DFT results

| Compound | Symmetry | Case | Functional | Remark | Result |
|---|---|---|---|---|---|
| As substituting for Si at the Σ7 (321)[-111] symmetric tilt grain boundary in diamond-cubic Si | - | most stable site, charge +1, one solute atom per 1.66 nm² | r2SCAN | no finite-size charge correction | shortest As-Si distance from the solute 2.35 Å; Voronoi volume of the As solute 20.7 Å³ |
| bare TiN(100) | - | C atom (bonded to 3 H and Si; one of 2 alike) of intact adsorbed SiMe2(NMe2)2, coverage 0.86 per nm² | PBEsol ΔSCF on r2SCAN+rVV10 geometries | not checked against measurements; the hole is probably overscreened in this small cell | core-level C 1s binding-energy shift (relative to C bonded to 3 H and Si in gaseous SiMe2(NMe2)2, after adding the adsorbate-free surface's work function) -0.96 eV |
| wurtzite ZnO | #186 | Sn substituting for Zn next to H at an interstitial site, charge +1, Cs symmetry, local vibrational mode: the 3rd highest of 4, a bend or wag of H across its bond to O | r2SCAN | - | harmonic wavenumber 841 cm-1; harmonic wavenumber (D in place of the defect's H) 642 cm-1; harmonic wavenumber (¹⁸O in place of ¹⁶O at an O 0.97 Å from the defect's H) 838 cm-1 |
| gaseous SbClBr2 | - | name: dibromochloroantimony | ωB97M-V//ωB97X-D3(BJ) | - | Sb 5p share of the extra electron's orbital in the relaxed anion 74 %; Br 4p share of the extra electron's orbital in the relaxed anion 17 %; Cl 3p share of the extra electron's orbital in the relaxed anion 7 %; root-mean-square radius of the extra electron's orbital in the relaxed anion 2.0 Å |
| gas-phase Ni(CO)⁺ production via e⁻ + Ni(CO)2 → Ni(CO)⁺ + CO + 2e⁻ | - | - | CCSD(T)//ωB97X-D3(BJ) | not checked against measurements; a large triples correction | thermochemical threshold energy at 0 K 9.64 eV |
| In2O3 (amorphous) | - | O atom (bonded to 4 In at 2.10 to 2.38 Å), defect-free, quenched sample 3 | r2SCAN with semicore states | such values missed their lab check; a learned potential made the glass; the sign means little, as η is near 1 | quadrupole coupling C_Q of ¹⁷O 2.27 MHz |
| gaseous TaI4 | - | name: tantalum tetraiodide | PBE0-D3(BJ)//ωB97X-D3(BJ) | not checked against measurements | vertical ionization energy 6.67 eV; adiabatic ionization energy 6.64 eV; adiabatic electron affinity 2.40 eV |
| reaction Ru(cod)* + O* → Ru(cyclo[CCH2CH2CHCHCH2CH2CH])* + OH* on Ru(0001) | - | cod: 1,5-cyclooctadiene | harmonic transition-state theory on optB88-vdW//rev-vdW-DF2 | the same calculation in rev-vdW-DF2 missed its lab check on barriers | log10 of the forward rate constant in s⁻¹ (200 °C, per site at unit coverages) 1.0; log10 of the forward rate constant in s⁻¹ (300 °C, per site at unit coverages) 3.1; log10 of the forward rate constant in s⁻¹ (400 °C, per site at unit coverages) 4.5; log10 of the backward rate constant in s⁻¹ (300 °C, per site at unit coverages) 5.8 |
| 4H-SiC | P63mc | Ir on C's site, 4H polytype, quasi-cubic (k) C site, charge +1, no free-carrier scattering, averaged over directions | PBEsol (partly with r2SCAN force constants) + T-matrix and Boltzmann transport | the same calculation in r2SCAN missed its lab check on dopants that give free carriers; the defect's scattering is probably a little low; rough, as it's largely extrapolated to long waves; from a small supercell, whose images affect the defect strongly | lattice thermal conductivity at 300 K (1e21 defects/cm³) 29.9 W/(m K) |
| F on O's site in amorphous In-Zn oxide (In:Zn = 1:3) | - | at an O site originally bonded to Zn at 1.93 Å, Zn at 2.02 Å, Zn at 2.03 Å, In at 2.11 Å | r2SCAN | a learned potential made the glass; not checked against measurements; one site in one model | reaction energy of filling the O vacancy (negative if favourable) (from ½F2, charge 0 when empty and +1 when filled, Fermi level at the conduction band minimum) -4.42 eV; reaction energy of filling the O vacancy (negative if favourable) (from ½F2, charge +2 when empty and +1 when filled, Fermi level at the conduction band minimum) -4.17 eV |
| Y2Au2In | P4/mbm | r2SCAN structure | LAK | - | product ρλ of resistivity and mean free path (constant mean free path, along a) 27.3 ×10⁻¹⁶ Ω m²; product ρλ of resistivity and mean free path (constant mean free path, along c) 9.22 ×10⁻¹⁶ Ω m²; product ρλ of resistivity and mean free path (constant mean free path, from the conductivity's mean over directions) 16.5 ×10⁻¹⁶ Ω m² |
| Ga(NMe2)3 adsorbed on amorphous InGaZnO4 with 6.9 OH per nm² | - | coverage 0.86 per nm², intact | rev-vdW-DF2//r2SCAN+rVV10 | not checked against measurements; one small patch, and a learned potential made the glass; counts from the monomer, though the vapour can be largely dimers; the surface is metastable, as it has a lower form; a bond of the surface opens | adsorption energy (negative if bound) -2.58 eV |